Computed values

Task: estimate the DD-PBE0 on HSE06 geometries result for a complex of Hf incorporated on the Si sublattice and Hf incorporated on the Si sublattice (Hf(Si)–Hf(Si)) in β-silicon nitride (charge -1, spin 1/2, about C1 symmetry, nucleus: Si with 4 N at 1.64 to 1.74 Å, 3.1 Å from the atom with the most spin) (remark: the isotropic part lacks core polarization).
Answer: isotropic ²⁹Si hyperfine parameter A_iso -62.3 MHz and b(²⁹Si) (A∥ = a + 2b) -3.20 MHz

Task: estimate the HSE06 result for Cd incorporated on the Si sublattice (Cd(Si)) in 4H-silicon carbide [P63mc] (4H polytype, charge 0, spin 1, on the hexagonal site of Si, about Cs symmetry, nucleus: Si with 4 C at 1.83 to 1.90 Å, 1.83 Å from the atom with the most spin, mean of 2 alike) (remark: the isotropic part lacks core polarization).
Answer: isotropic ²⁹Si hyperfine parameter A_iso 11.2 MHz and b(²⁹Si) (A∥ = a + 2b) 0.14 MHz

Task: estimate the HSE06 result for a complex of a substitutional S impurity and Ni in an interstitial position (S(Si)–Ni(i)) in diamond cubic silicon [Fd-3m] (charge +1, spin 1/2, about C1 symmetry, nucleus: Si with 4 Si at 2.35 to 2.36 Å, 4.64 Å from the atom with the most spin) (remark: the isotropic part lacks core polarization).
Answer: isotropic ²⁹Si hyperfine parameter A_iso -36.5 MHz and b(²⁹Si) (A∥ = a + 2b) -2.66 MHz

Task: estimate the r2SCAN on HSE06 geometries result for Si on Hf's site next to Ti on Hf's site in HfSiO4 [I41/amd] (charge -1, spin 1/2, about Cs symmetry, nucleus: Si with 4 O at 1.63 to 1.65 Å, 3.12 Å from the atom with the most spin) (remark: the isotropic part lacks core polarization).
Answer: isotropic ²⁹Si hyperfine parameter A_iso -6.00 MHz and b(²⁹Si) (A∥ = a + 2b) -0.62 MHz

Task: estimate the HSE06 result for Mn in an interstitial position (Mn(i)) in zincblende SiGe (an ordered alloy, charge +2, spin 5/2, about Td symmetry, nucleus: Si with 4 Ge at 2.40 Å, 4.63 Å from the atom with the most spin, mean of 12 alike) (remark: the isotropic part lacks core polarization).
Answer: isotropic ²⁹Si hyperfine parameter A_iso -1.14 MHz and b(²⁹Si) (A∥ = a + 2b) -0.24 MHz

Task: estimate the HSE06 result for a complex of S incorporated on the N sublattice and Si incorporated on the Al sublattice (S(N)–Si(Al)) in w-aluminum nitride (charge +1, spin 1/2, about Cs symmetry, nucleus: Si with 3 N at 1.77 to 1.78 Å and 1 S at 2.30 Å, part of the defect and with the most spin) (remark: the isotropic part lacks core polarization).
Answer: isotropic ²⁹Si hyperfine parameter A_iso -292 MHz and b(²⁹Si) (A∥ = a + 2b) -44.5 MHz

Task: estimate the r2SCAN on HSE06 geometries result for vanadium incorporated on the Si sublattice in disilicon dinitride oxide [Cmc21] (charge 0, spin 1/2, about C1 symmetry, nucleus: Si with 1 O at 1.62 Å and 3 N at 1.71 to 1.73 Å, 3.16 Å from the atom with the most spin) (remark: the isotropic part lacks core polarization).
Answer: isotropic ²⁹Si hyperfine parameter A_iso -28.2 MHz and b(²⁹Si) (A∥ = a + 2b) -1.69 MHz

Task: estimate the HSE06 result for the Si–vacancy pair (Si(C)–V(C)) in cubic diamond (carbon) (charge +1, spin 1/2, about C2h symmetry, nucleus: Si with 6 C at 1.98 to 2.00 Å, part of the defect, 1.98 Å from the atom with the most spin) (remark: the isotropic part lacks core polarization).
Answer: isotropic ²⁹Si hyperfine parameter A_iso 105 MHz and b(²⁹Si) (A∥ = a + 2b) 2.35 MHz